Computed values

When Sc5Ru4Pb in P4/mmm is calculated with DFT (r2SCAN), the nearest-neighbour Sc–Ru distance is 2.69 Å and the nearest-neighbour Sc–Pb distance is 3.21 Å.
When Y2Pd5Pt in Pbam is calculated with DFT (r2SCAN), the nearest-neighbour Pd–Pt distance is 2.89 Å and the nearest-neighbour Y–Pd distance is 2.89 Å.
We ran DFT (r2SCAN) on monoclinic F5ThTl in P2_1/c and found that its nearest-neighbour Th–F distance is 2.23 Å and its nearest-neighbour Tl–F distance is 2.73 Å.
When hexagonal BaCuPt in P-6m2 is calculated with DFT (r2SCAN), the nearest-neighbour Pt–Cu distance is 2.51 Å and the nearest-neighbour Ba–Pt distance is 3.38 Å.
We ran r2SCAN+rVV10 on orthorhombic Ba3GaIn in Cmcm and found that its nearest-neighbour Ba–Ga distance is 3.53 Å and its nearest-neighbour Ba–In distance is 3.55 Å.
When monoclinic Ca2Ga2Ge in C2/m is calculated with DFT (r2SCAN), the Ga–Ga nearest-neighbor distance is 2.60 Å, the nearest-neighbour Ga–Ge distance is 2.60 Å, the nearest-neighbour Ca–Ga distance is 3.09 Å and the nearest-neighbour Ca–Ge distance is 3.11 Å.
We ran DFT (r2SCAN) on FeCo5Al6 in Cmmm and found that its nearest-neighbour Fe–Al distance is 2.43 Å and its nearest-neighbour Co–Al distance is 2.44 Å.
When Tl3ErI6 in C2 is calculated with r2SCAN+rVV10, the nearest-neighbour Er–I distance is 3.00 Å and the nearest-neighbour Tl–I distance is 3.38 Å.